Simulation summary

With r2SCAN+U, we obtain for SrMgCoF<sub>6</sub> in P-31c a constant-volume specific heat (Cv, 298 K) of 0.674 J/g·K.